Computed values

Crystal & Symmetry & Functional & ρ [g/cm³] & Energy above the lowest-energy combination of other phases [meV per atom] & Atomization energy per atom [eV atom⁻¹] \\
\hline
Ca2BiH & P4/nmm & r2SCAN+rVV10 & 5.15 & -20 & 3.29 \\